rhombohedral Hf$_{2}$V$_{3}$Co in R-3m, No. 166, neutral B interstitial ($\mathrm{B_{i}}$), 24-atom cell, chemical potentials of the pure elements by r2SCAN+rVV10+SOC -> formation energy 0.31 eV
Ca2IrSn8 in P4/mmm, neutral Sn vacancy (site 1 of 3), 33-atom cell, from the pure elements by PET-OMat-S (machine-learned potential) -> formation energy 0.52 eV
Cs2BeO2 in C2/m, neutral Cs vacancy (5-fold site), 30-atom cell, from the pure elements by DFT (r2SCAN) -> formation energy 2.96 eV
triclinic Ag$_{2}$MnCl$_{5}$ in P1, No. 1, neutral Mn antisite on the Ag site ($\mathrm{Mn_{Ag}}$) (4-fold site), 32-atom cell, chemical potentials of the pure elements by hybrid DFT (HSE06) (remark: doubtful: it includes the strain energy of another functional's geometry) -> formation energy -3.32 eV
YZnPS, neutral Zn vacancy defect ($\mathrm{v_{Zn}}$) in a sheet, 32-atom cell, chemical potentials of the pure elements by GAM -> formation energy 1.86 eV
trigonal TaSn$_{4}$S$_{7}$Se$_{3}$ in P3m1, No. 156, neutral S self-interstitial ($\mathrm{S_{i}}$), 45-atom cell, chemical potentials of the pure elements by HSE06+D3(BJ) (remark: doubtful: it includes the strain energy of another functional's geometry) -> formation energy 1.15 eV
CaYIr4 in F-43m, neutral B interstitial, 24-atom cell, from the pure elements by PET-OMat-S (machine-learned potential) -> formation energy 1.44 eV
TaPtSSe3 in P3m1, neutral Se vacancy (site 3 of 3), 24-atom cell, from the pure elements by AM05 (remark: doubtful: it includes the strain energy of another functional's geometry) -> formation energy 1.62 eV
monoclinic NaAuO$_{2}$ in P2$_{1}$/m, No. 11, neutral O self-interstitial ($\mathrm{O_{i}}$), 32-atom cell, chemical potentials of the pure elements by SCAN (remark: doubtful: it includes the strain energy of another functional's geometry) -> formation energy 0.86 eV
tetragonal Hf$_{2}$FeIr$_{2}$CoGa$_{2}$ in P-4m2, No. 115, neutral Co vacancy defect ($\mathrm{v_{Co}}$), 32-atom cell, chemical potentials of the pure elements by MACE-MPA-0 (machine-learned potential) -> formation energy 0.04 eV
cubic CrMn$_{2}$Ga in Fm-3m, No. 225, neutral Mn antisite on the Cr site ($\mathrm{Mn_{Cr}}$), 32-atom cell, chemical potentials of the pure elements by DFT (r2SCAN) (remark: doubtful: the cell isn't fully relaxed) -> formation energy -4.60 eV
anti-K2NiF4-type K$_{4}$OBr$_{2}$, neutral K vacancy defect ($\mathrm{v_{K}}$) (14-fold site), 35-atom cell, chemical potentials of the pure elements by SevenNet-0+D3(BJ) (machine-learned potential) -> formation energy 2.14 eV